Simulation summary

formula; symmetry; case; theory; γ_surf [J m⁻²]
ZrTi4N6(130) slab; Cmcm; -; r²SCAN; 1.61
Cr2O3(100) slab; Pbcn; -; r²SCAN; 1.44
TbNiSiH2(10-13) slab; P63/mmc; treated as non-magnetic; r²SCAN; 1.64
Ir2CuB(10-10) slab; P63/mmc; -; r²SCAN; 2.07